PET-OMat-S+D3(BJ) (machine-learned potential) predicts that Mg$_{2}$Hg$_{4}$S$_{2}$Te$_{3}$Se [P1] has an arithmetic mean of the Voigt and Reuss shear moduli of 13.18 GPa, a VRH-averaged elastic modulus E of 35.97 GPa, a maximum zone-centre vibrational frequency of the computational cell of 352.2 1/cm, an excess enthalpy over a mechanical mixture of Cm MgHg$_{2}$STe$_{2}$ and Cm MgHg$_{2}$SSe$_{2}$ of -4.280 meV/atom, a Poisson's ratio (Voigt–Reuss–Hill average) of 0.364 and a polycrystalline longitudinal elastic wave velocity v$_{l}$ of 3.104 km/s.

DFT-PBEsol predicts that the (010) surface of Mg2Ga2Al3 [C2/m] (10.1 Å film) (remark: doubtful) has an electronic density of states near the Fermi level (within about 0.2 eV) of 0.416 states/eV per atom.

DFT-HSE06 gives a neutral Se vacancy ($\mathrm{V_{Se}}$) (site 2 of 2) in ordered ZnS$_{0.625}$Se$_{0.375}$ [Pmm2] (32-atom cell) an average outward relaxation of the first-neighbor shell around the defect of -0.259 Å and a largest host-atom relaxation distance of 0.610 Å.

PET-OMat-S+D3(BJ) (machine-learned potential) predicts that a Ru dopant on a Sc site ($\mathrm{Ru_{Sc}}$) (site 2 of 2) in scandium(III) sulfide [Fddd] (1 in 16) has a substitutional energy of 5.03 eV.

DFT-PBEsol predicts that SnHgS$_{2}$ [P$\bar{3}$m1] has an arithmetic mean of the Voigt and Reuss shear moduli of 13.86 GPa, a VRH-averaged elastic modulus E of 34.77 GPa, an elastic stiffness coefficient c$_{11}$ of 84.66 GPa, an elastic stiffness coefficient c$_{12}$ of 23.48 GPa, an elastic stiffness coefficient c$_{13}$ of 7.59 GPa and an elastic stiffness coefficient c$_{33}$ of 20.19 GPa.

r2SCAN+SOC gives the (001) surface of Ti2Sn [I4/mmm] (4.5 Å film) a specific surface energy of 2.50 J/m^2.

DFT-HSE06 gives a (11$\bar{2}$0)-oriented surface of ZnMoF$_{6}$ [R$\bar{3}$] (10.4 Å film) a magnetic moment of 0.25 μB per atom.

DFT-PBEsol gives a (001)-oriented surface of InNiO$_{3}$ [Pnma] (10.2 Å film) a magnetic moment of 0.07 μB per atom.

PET-OMat-S (machine-learned potential) predicts that TiTaCo$_{2}$Al$_{2}$ [Pm] has a mean atomic volume of 14.1 Å³ per atom.

vdW-DF-C09 gives VB$_{2}$F$_{8}$ [C2/m] a max. atomic spin moment m$_{s}$ of 2.753 Bohr magnetons.

DFT-PBEsol predicts that a (100)-oriented surface of Pt$_{8}$In [I4/mmm] (4.2 Å film) has a specific surface energy of 2.40 J/m^2.

DFT-PBEsol gives ZnWN$_{2}$ [P6$_{3}$/mmc] an arithmetic mean of the Voigt and Reuss shear moduli of 117.9 GPa, a VRH-averaged elastic modulus E of 311.0 GPa, an elastic stiffness coefficient c$_{11}$ of 572.1 GPa, an elastic stiffness coefficient c$_{12}$ of 206.9 GPa and an elastic stiffness coefficient c$_{13}$ of 138.0 GPa.

DFT-PBEsol gives a vanadium dopant on a Nb site (site 2 of 5) in Nb$_{14}$MoIn [P4/mmm] (1 in 28) a substitutional energy of 0.38 eV.

r2SCAN+SOC gives a neutral Au antisite on the Sc site ($\mathrm{Au_{Sc}}$) (14-fold site) in Sc$_{4}$AuAg$_{2}$In [R$\bar{3}$m] (32-atom cell, from the pure elements) (remark: doubtful: it includes the strain energy of another functional's geometry) an E$_{form}$ of 0.28 eV.

DFT-PBEsol gives a neutral Ni vacancy ($\mathrm{V_{Ni}}$) (site 4 of 7) in CoPdNi$_{14}$ [Amm2] (48-atom cell, from the pure elements) an E$_{form}$ of 1.50 eV.

DFT-HSE06 predicts that a (100)-oriented surface of Au$_{8}$Ag$_{3}$ [C2/m] (13.2 Å film) (remark: doubtful: it includes the strain energy of another functional's geometry) has a specific surface energy of 1.01 J/m^2.